DFT results

bare Ru(0001), surface Ru atom (bonded to 9 Ru, and to N of the adsorbate; level with the adsorbate-free surface's top heavy atom; one of 3 alike) beside intact adsorbed benzotriazole, coverage 0.99 per nm² by r2SCAN on r2SCAN+rVV10 geometries -> Bader charge on Ru in the ground state 0.08 e, Q_Bader of Ru (final state, incl. core-hole charge) -0.20 e